DFT results

With r2SCAN meta-GGA, we obtain for Mg2Ag2Zn15 [#166] a heat of formation of -0.04 eV atom⁻¹.

With r2SCAN meta-GGA, we obtain for YSc3Ni4 [#166] a heat of formation of -0.41 eV atom⁻¹.

Calculations on Ca3Zn4Ga4 [#71] with r2SCAN meta-GGA yield a heat of formation of -0.43 eV atom⁻¹.

With r2SCAN+rVV10, we obtain for Sr3Bi2F [#62] a heat of formation of -1.85 eV atom⁻¹.

Calculations on K3Sc2US6 [#12] with r2SCAN meta-GGA yield a heat of formation of -1.95 eV atom⁻¹.

Calculations on AgGe2BO6 [#15] with r2SCAN meta-GGA yield a heat of formation of -1.71 eV atom⁻¹.

Calculations on MgAl2Se4 [#82] with r2SCAN+rVV10 yield a heat of formation of -1.15 eV atom⁻¹.

Calculations on C6H16Cl2P2Sn [#2] with r2SCAN+rVV10 yield a heat of formation of -0.31 eV atom⁻¹.

With r2SCAN meta-GGA, we obtain for Rh6PtSn [C2/m] a heat of formation of -0.13 eV atom⁻¹.

Calculations on C17H13ClN4O [#2] with r2SCAN+rVV10 yield a heat of formation of -0.04 eV atom⁻¹.

With r2SCAN meta-GGA, we obtain for Hf2FeAu [#123] a heat of formation of -0.34 eV atom⁻¹.

With r2SCAN+rVV10, we obtain for NiAuBi3 [#11] a heat of formation of 0.01 eV atom⁻¹.

Calculations on Pd4SnGe [Pnma] with r2SCAN meta-GGA yield a heat of formation of -0.53 eV atom⁻¹.

With r2SCAN meta-GGA, we obtain for UReB4 [Pbam] a heat of formation of -0.58 eV atom⁻¹.

Calculations on silica [#179] with r2SCAN meta-GGA yield a heat of formation of -3.00 eV atom⁻¹. In the lab, SiO2 (phase not stated) shows a formation enthalpy of -217.7 kcal/mol, or -3.147 eV/atom (298 K, crystalline).

With r2SCAN meta-GGA, we obtain for Hf2Ta4Ge3C3 [#15] a heat of formation of -0.65 eV atom⁻¹.

With r2SCAN+rVV10, we obtain for Zr5As2Te4 [#166] a heat of formation of -1.17 eV atom⁻¹.

With r2SCAN+U, we obtain for Mg2FeNb2O8 [C2/c] a heat of formation of -2.83 eV atom⁻¹.

With r2SCAN meta-GGA, we obtain for SrNbO2N [I4cm] a heat of formation of -2.54 eV atom⁻¹.

Calculations on SrNiCuGe2 [#119] with r2SCAN meta-GGA yield a heat of formation of -0.44 eV atom⁻¹.

Calculations on C20H26Cl6N6O4Pu [#2] with r2SCAN+rVV10 yield a heat of formation of -0.43 eV atom⁻¹.

With r2SCAN meta-GGA, we obtain for epsilon′-Mg54Ag17 a heat of formation of -0.13 eV atom⁻¹.

Calculations on Sc2Mg5Zr [#38] with r2SCAN meta-GGA yield a heat of formation of 0.00 eV atom⁻¹.

Calculations on MgMnInO4 [#91] with r2SCAN+U yield a heat of formation of -2.26 eV atom⁻¹.

With r2SCAN meta-GGA, we obtain for YFeSi3 [#107] a heat of formation of -0.48 eV atom⁻¹.

With r2SCAN meta-GGA, we obtain for CaPd4As2 [#65] a heat of formation of -0.66 eV atom⁻¹.

Calculations on C4H14F2N2O10P2U2 [#2] with r2SCAN+rVV10 yield a heat of formation of -1.44 eV atom⁻¹.

Calculations on La2SiP [#63] with r2SCAN+rVV10 yield a heat of formation of -1.31 eV atom⁻¹.

With r2SCAN meta-GGA, we obtain for Zr2Cu3Zn4 [#69] a heat of formation of -0.17 eV atom⁻¹.

With r2SCAN meta-GGA, we obtain for AuSbF6 [#225] a heat of formation of -1.93 eV atom⁻¹.

Calculations on Mn3Pd12Te [#123] with r2SCAN meta-GGA yield a heat of formation of -0.32 eV atom⁻¹.

With r2SCAN meta-GGA, we obtain for YSc3Pt4 [P4/mmm] a heat of formation of -1.27 eV atom⁻¹.